First-principles data

According to optB86b-vdW, RbCsZn2P2 in P-3m1, #164 has an atomic volume of 27.0 A^3/atom.
At the HSEsol level, Ti6ZnAl in Pm-3 shows an atomic volume of 15.8 A^3/atom.
At the PBEsol level, Rb3K3TeS2Se3 in R3, #146 (+0.75% uniaxial strain parallel to [1-100]) shows an atomic volume of 35.7 A^3/atom.
According to PBEsol, Zn3S2Te in I-4m2, #119 (biaxially strained by +2.4% in the (001) plane) has an atomic volume of 22.2 A^3/atom.